Calculated properties

Task: estimate the DFT-HSE06 result for tetragonal NbVRu intermetallic (space group I4mm, tetragonal).
Answer: D(E) averaged from about 0.2 eV below to about 0.2 eV above E$_F$ 0.573 states/eV per atom and avg. Fermi velocity v$_F$ 4.934 10⁵ m/s

Task: estimate the DFT-r2SCAN result for C11b Zr$_2$Pd (+1.5% shear strain between [110] and [001]).
Answer: mean nearest-neighbour distance 2.874 Å, shortest bond length from Zr to its first coordination sphere 2.874 Å and longest Zr bond length in the first coordination shell 3.702 Å

Q: What does SevenNet-l3i5 (machine-learned potential) give for monoclinic silver gold oxide (Ag$_5$AuO$_4$) (space group C2/m, monoclinic) (remark: doubtful: it relaxed to a cell whose proportions differ from the given one's by over 8%)?
A: The transverse elastic wave velocity in the polycrystal is 0.850 km/s and the Debye characteristic temperature from elastic data is 109.5 K.

Q: What does DFT-PBEsol give for monoclinic sodium silver gold fluoride (Na$_2$AgAuF$_4$) (space group Pm, monoclinic)?
A: The average nearest-neighbor distance around Ag (CN = 8) is 2.670 Å and the average nearest-neighbor distance around Au (CN = 8) is 2.694 Å.